{"formula": "amorphous porous organosilicate (SiCOH) with a 2:3 molar ratio of methyl groups to silicon (Si27C18O45H54 structural model)", "case": "one CO2 molecule, transition-state structure in one cell's limiting constriction, whose centre lies 2.25 Å from the nearest atom of the undistorted network, shortest contact 2.63 Å from guest O to host H", "xc": "r2SCAN+rVV10", "remark": "the glass is a bond-switching model; the gas only turns or shifts at the saddle; the top is approximate, as no saddle converged", "harmonic wavenumber of the guest with the glass held still (highest mode) [cm-1]": 2410, "harmonic wavenumber of the guest with the glass held still (2nd highest mode) [cm-1]": 1360, "harmonic wavenumber of the guest with the glass held still (3rd highest mode) [cm-1]": 650, "harmonic wavenumber of the guest with the glass held still (4th highest mode) [cm-1]": 640, "harmonic wavenumber of the guest with the glass held still (5th highest mode) [cm-1]": 110, "harmonic wavenumber of the guest with the glass held still (6th highest mode) [cm-1]": 60}
{"formula": "a-SiO2", "case": "one He atom, solute at rest in its lowest-energy site in one amorphous cell, centred 3.05 Å from the nearest atom of the solute-free host, minimum solute–host separation r(He–O) = 3.05 Å", "xc": "r2SCAN+rVV10", "remark": "a learned potential made the glass", "harmonic wavenumber of the guest with the glass held still (highest mode) [cm-1]": 80, "harmonic wavenumber of the guest with the glass held still (2nd highest mode) [cm-1]": 70}
{"formula": "non-crystalline silicon oxycarbide containing 9 atom % C but no H (simulation cell Si42C10O64)", "case": "one Cl2 molecule, TS at one cell's bottleneck, 12 Si/2 C/10 O ring, center 2.88 Å from nearest undisplaced glass atom, min. contact Cl–O 2.93 Å", "xc": "r2SCAN+rVV10", "remark": "the glass is a bond-switching model; for the intact gas, which may also react with the glass; the top is approximate, as no saddle converged", "harmonic wavenumber of the guest with the glass held still (highest mode) [cm-1]": 560, "harmonic wavenumber of the guest with the glass held still (2nd highest mode) [cm-1]": 160, "harmonic wavenumber of the guest with the glass held still (3rd highest mode) [cm-1]": 100, "harmonic wavenumber of the guest with the glass held still (4th highest mode) [cm-1]": 80, "harmonic wavenumber of the guest with the glass held still (5th highest mode) [cm-1]": 50}
{"formula": "Si32C16O48H32 model of organosilicate glass (SiCOH) in which one bridge in four is CH2", "case": "one Ne atom, transition-state structure in one cell's limiting constriction, whose centre lies 1.85 Å from the nearest atom of the undistorted network, shortest contact 2.07 Å from guest Ne to host H", "xc": "r2SCAN+rVV10", "remark": "the glass is a bond-switching model", "harmonic wavenumber of the guest with the glass held still (highest mode) [cm-1]": 190, "harmonic wavenumber of the guest with the glass held still (2nd highest mode) [cm-1]": 70}
{"formula": "a-SiCN:H with 21 at.% H (modeled as Si46N32C26H28)", "case": "one H2O molecule, solute at rest in its lowest-energy site in one amorphous cell, centred 2.14 Å from the nearest atom of the solute-free host, minimum solute–host separation r(H–N) = 2.00 Å", "xc": "r2SCAN+rVV10", "remark": "the glass is a bond-switching model; for the intact gas, which may also react with the glass", "harmonic wavenumber of the guest with the glass held still (7th highest mode) [cm-1]": 150, "harmonic wavenumber of the guest with the glass held still (8th highest mode) [cm-1]": 120, "harmonic wavenumber of the guest with the glass held still (9th highest mode) [cm-1]": 70}
{"formula": "amorphous Si4O5N2", "case": "one Kr atom, at one cell's lowest site, centred 3.17 Å from the nearest atom of the undisturbed glass, closest contact Kr to O 3.21 Å, at rest", "xc": "r2SCAN+rVV10", "remark": "a learned potential made the glass", "harmonic wavenumber of the guest with the glass held still (highest mode) [cm-1]": 90, "harmonic wavenumber of the guest with the glass held still (2nd highest mode) [cm-1]": 50, "harmonic wavenumber of the guest with the glass held still (3rd highest mode) [cm-1]": 30}
{"formula": "phosphosilicate glass with one P to eight Si (modelled as Si32P4O74)", "case": "one NH3 molecule, at one cell's lowest site, centred 2.22 Å from the nearest atom of the undisturbed glass, closest contact H to O 1.91 Å, at rest", "xc": "r2SCAN+rVV10", "remark": "the glass is a bond-switching model", "harmonic wavenumber of the guest with the glass held still (highest mode) [cm-1]": 3520, "harmonic wavenumber of the guest with the glass held still (2nd highest mode) [cm-1]": 3360, "harmonic wavenumber of the guest with the glass held still (3rd highest mode) [cm-1]": 3300, "harmonic wavenumber of the guest with the glass held still (4th highest mode) [cm-1]": 1650, "harmonic wavenumber of the guest with the glass held still (5th highest mode) [cm-1]": 1620, "harmonic wavenumber of the guest with the glass held still (6th highest mode) [cm-1]": 1330}
{"formula": "amorphous organosilicate dielectric (SiCOH) containing one -CH3 group per silicon atom (simulated as Si22C22O33H66)", "case": "one Xe atom, transition-state structure in one cell's limiting constriction, whose centre lies 1.92 Å from the nearest atom of the undistorted network, shortest contact 2.77 Å from guest Xe to host H", "xc": "r2SCAN+rVV10", "remark": "the glass is a bond-switching model", "harmonic wavenumber of the guest with the glass held still (highest mode) [cm-1]": 80, "harmonic wavenumber of the guest with the glass held still (2nd highest mode) [cm-1]": 70}
{"formula": "trigonally bonded (sp²) a-BN", "case": "one Ne atom, solute at rest in its lowest-energy site in one amorphous cell, centred 3.11 Å from the nearest atom of the solute-free host, minimum solute–host separation r(Ne–B) = 3.11 Å", "xc": "r2SCAN+rVV10", "remark": "the glass is a bond-switching model", "harmonic wavenumber of the guest with the glass held still (highest mode) [cm-1]": 50, "harmonic wavenumber of the guest with the glass held still (2nd highest mode) [cm-1]": 40}
{"formula": "hydrogenated amorphous silicon nitride (SiN:H) with 20% H (modelled as Si44N62H26)", "case": "one CO2 molecule, at one cell's lowest site, centred 2.26 Å from the nearest atom of the undisturbed glass, closest contact O to H 2.23 Å, at rest", "xc": "r2SCAN+rVV10", "remark": "the glass is a bond-switching model; for the intact gas, which may also react with the glass", "harmonic wavenumber of the guest with the glass held still (highest mode) [cm-1]": 2400, "harmonic wavenumber of the guest with the glass held still (2nd highest mode) [cm-1]": 1350, "harmonic wavenumber of the guest with the glass held still (3rd highest mode) [cm-1]": 630, "harmonic wavenumber of the guest with the glass held still (4th highest mode) [cm-1]": 610, "harmonic wavenumber of the guest with the glass held still (5th highest mode) [cm-1]": 120, "harmonic wavenumber of the guest with the glass held still (6th highest mode) [cm-1]": 90}
{"formula": "a-Si2N2O", "case": "one Kr atom, solute at rest in its lowest-energy site in one amorphous cell, centred 2.4 Å from the nearest atom of the solute-free host, minimum solute–host separation r(Kr–O) = 2.65 Å", "xc": "r2SCAN+rVV10", "remark": "a learned potential made the glass", "harmonic wavenumber of the guest with the glass held still (highest mode) [cm-1]": 180, "harmonic wavenumber of the guest with the glass held still (2nd highest mode) [cm-1]": 140, "harmonic wavenumber of the guest with the glass held still (3rd highest mode) [cm-1]": 70}
{"formula": "a-C:H with 36 at.% H (modeled as C96H54)", "case": "one He atom, transition structure at the limiting constriction of one cell, ring size 26 (all C), centered 1.47 Å from the closest atom of the pristine network, guest–host d_min = 1.81 Å for He···H", "xc": "r2SCAN+rVV10", "remark": "the glass is a bond-switching model", "harmonic wavenumber of the guest with the glass held still (highest mode) [cm-1]": 570, "harmonic wavenumber of the guest with the glass held still (2nd highest mode) [cm-1]": 390}
{"formula": "organosilicate glass (SiCOH) with one methyl group to three Si (modelled as Si30C10O55H30)", "case": "one CO2 molecule, at one cell's bottleneck, centred 2.36 Å from the nearest atom of the undisturbed glass, closest contact O to H 2.35 Å, at the transition state", "xc": "r2SCAN+rVV10", "remark": "the glass is a bond-switching model; one of the path's saddles is unconfirmed, so the barrier may be too low", "harmonic wavenumber of the guest with the glass held still (highest mode) [cm-1]": 2420, "harmonic wavenumber of the guest with the glass held still (2nd highest mode) [cm-1]": 1360, "harmonic wavenumber of the guest with the glass held still (3rd highest mode) [cm-1]": 630, "harmonic wavenumber of the guest with the glass held still (4th highest mode) [cm-1]": 620, "harmonic wavenumber of the guest with the glass held still (5th highest mode) [cm-1]": 220, "harmonic wavenumber of the guest with the glass held still (6th highest mode) [cm-1]": 170}
{"formula": "a-Ga2O3", "case": "one H2 molecule, guest at the saddle point in one glass model's migration bottleneck, inside a ring with 5 Ga and 5 O members, centred 1.68 Å from the nearest atom before gas insertion, tightest contact H to O 1.93 Å", "xc": "r2SCAN+rVV10", "remark": "a learned potential made the glass; bonds of the glass change; for the intact gas, which may also react with the glass", "harmonic wavenumber of the guest with the glass held still (highest mode) [cm-1]": 4360, "harmonic wavenumber of the guest with the glass held still (2nd highest mode) [cm-1]": 1070, "harmonic wavenumber of the guest with the glass held still (3rd highest mode) [cm-1]": 670, "harmonic wavenumber of the guest with the glass held still (4th highest mode) [cm-1]": 590, "harmonic wavenumber of the guest with the glass held still (5th highest mode) [cm-1]": 500}
{"formula": "BPSG with an atomic ratio B:P:Si = 3:2:14 (modeled as Si28B6P4O75)", "case": "one CH4 molecule, TS at one cell's bottleneck, 5 Si/2 B/7 O ring, center 1.98 Å from nearest undisplaced glass atom, min. contact H–O 2.03 Å", "xc": "r2SCAN+rVV10", "remark": "the glass is a bond-switching model; bonds of the glass change; counted from a lower form of the glass", "harmonic wavenumber of the guest with the glass held still (highest mode) [cm-1]": 3380, "harmonic wavenumber of the guest with the glass held still (2nd highest mode) [cm-1]": 3260, "harmonic wavenumber of the guest with the glass held still (3rd highest mode) [cm-1]": 3230, "harmonic wavenumber of the guest with the glass held still (4th highest mode) [cm-1]": 3100, "harmonic wavenumber of the guest with the glass held still (5th highest mode) [cm-1]": 1590, "harmonic wavenumber of the guest with the glass held still (6th highest mode) [cm-1]": 1580}
{"formula": "hydrogenated amorphous silicon carbonitride (SiCN:H) with 39% H (modelled as Si36N22C28H54)", "case": "one H2O molecule, at one cell's bottleneck, centred 2 Å from the nearest atom of the undisturbed glass, closest contact H to H 1.92 Å, at the transition state", "xc": "r2SCAN+rVV10", "remark": "the glass is a bond-switching model; for the intact gas, which may also react with the glass", "harmonic wavenumber of the guest with the glass held still (7th highest mode) [cm-1]": 170, "harmonic wavenumber of the guest with the glass held still (8th highest mode) [cm-1]": 130}
{"formula": "a-Si3N4", "case": "one Ar atom, solute at rest in its lowest-energy site in one amorphous cell, centred 2.36 Å from the nearest atom of the solute-free host, minimum solute–host separation r(Ar–N) = 2.57 Å", "xc": "r2SCAN+rVV10", "remark": "a learned potential made the glass", "harmonic wavenumber of the guest with the glass held still (highest mode) [cm-1]": 260, "harmonic wavenumber of the guest with the glass held still (2nd highest mode) [cm-1]": 190, "harmonic wavenumber of the guest with the glass held still (3rd highest mode) [cm-1]": 120}
{"formula": "amorphous SiO_x network with stoichiometry x = 1.75 (represented by Si40O70)", "case": "one H2O molecule, guest at the saddle point in one glass model's migration bottleneck, inside a ring with 7 Si and 6 O members, centred 2.37 Å from the nearest atom before gas insertion, tightest contact H to O 1.94 Å", "xc": "r2SCAN+rVV10", "remark": "the glass is a bond-switching model", "harmonic wavenumber of the guest with the glass held still (7th highest mode) [cm-1]": 250, "harmonic wavenumber of the guest with the glass held still (8th highest mode) [cm-1]": 180}
{"formula": "amorphous Si36O75H6 cell representing SiO2 with one OH per six silicon atoms", "case": "one NH3 molecule, guest at the saddle point in one glass model's migration bottleneck, inside a ring with 11 Si and 11 O members, centred 2.04 Å from the nearest atom before gas insertion, tightest contact H to O 2.18 Å", "xc": "r2SCAN+rVV10", "remark": "the glass is a bond-switching model; one of the path's saddles is unconfirmed, so the barrier may be too low; a lower path may be missing", "harmonic wavenumber of the guest with the glass held still (7th highest mode) [cm-1]": 350, "harmonic wavenumber of the guest with the glass held still (8th highest mode) [cm-1]": 260, "harmonic wavenumber of the guest with the glass held still (9th highest mode) [cm-1]": 170, "harmonic wavenumber of the guest with the glass held still (10th highest mode) [cm-1]": 130}
{"formula": "a-ZrO2", "case": "one N2 molecule, transition-state structure in one cell's limiting constriction, whose centre lies 1.51 Å from the nearest atom of the undistorted network, shortest contact 2.03 Å from guest N to host O", "xc": "r2SCAN+rVV10", "remark": "a learned potential made the glass; for the intact gas, which may also react with the glass; one of the path's saddles is unconfirmed, so the barrier may be too low; a lower path may be missing", "harmonic wavenumber of the guest with the glass held still (highest mode) [cm-1]": 2230, "harmonic wavenumber of the guest with the glass held still (2nd highest mode) [cm-1]": 520, "harmonic wavenumber of the guest with the glass held still (3rd highest mode) [cm-1]": 440, "harmonic wavenumber of the guest with the glass held still (4th highest mode) [cm-1]": 330, "harmonic wavenumber of the guest with the glass held still (5th highest mode) [cm-1]": 200}
{"formula": "amorphous TiO2", "case": "one H2O molecule, at one cell's bottleneck, in a ring of 5 Ti and 5 O atoms, centred 1.6 Å from the nearest atom of the undisturbed glass, closest contact H to O 1.48 Å, at the transition state", "xc": "r2SCAN+rVV10", "remark": "a learned potential made the glass; bonds of the glass change; for the intact gas, which may also react with the glass; a lower path may be missing", "harmonic wavenumber of the guest with the glass held still (7th highest mode) [cm-1]": 560, "harmonic wavenumber of the guest with the glass held still (8th highest mode) [cm-1]": 370}
{"formula": "a-Al2SiO5", "case": "one N2 molecule, TS at one cell's bottleneck, 3 Al/3 Si/6 O ring, center 1.59 Å from nearest undisplaced glass atom, min. contact N–O 2.37 Å", "xc": "r2SCAN+rVV10", "remark": "a learned potential made the glass; bonds of the glass change", "harmonic wavenumber of the guest with the glass held still (highest mode) [cm-1]": 2430, "harmonic wavenumber of the guest with the glass held still (2nd highest mode) [cm-1]": 370, "harmonic wavenumber of the guest with the glass held still (3rd highest mode) [cm-1]": 320, "harmonic wavenumber of the guest with the glass held still (4th highest mode) [cm-1]": 290, "harmonic wavenumber of the guest with the glass held still (5th highest mode) [cm-1]": 270}
{"formula": "a-Al3O3N", "case": "one Ar atom, TS at one cell's bottleneck, 6 Al/1 N/5 O ring, center 1.33 Å from nearest undisplaced glass atom, min. contact Ar–O 2.58 Å", "xc": "r2SCAN+rVV10", "remark": "a learned potential made the glass; bonds of the glass change; a lower path may be missing", "harmonic wavenumber of the guest with the glass held still (highest mode) [cm-1]": 260, "harmonic wavenumber of the guest with the glass held still (2nd highest mode) [cm-1]": 230}
{"formula": "a-AlN", "case": "one Kr atom, transition-state structure in one cell's limiting constriction, whose centre lies 1.99 Å from the nearest atom of the undistorted network, shortest contact 2.35 Å from guest Kr to host Al", "xc": "r2SCAN+rVV10", "remark": "a learned potential made the glass; bonds of the glass change; a lower path may be missing", "harmonic wavenumber of the guest with the glass held still (highest mode) [cm-1]": 270, "harmonic wavenumber of the guest with the glass held still (2nd highest mode) [cm-1]": 220}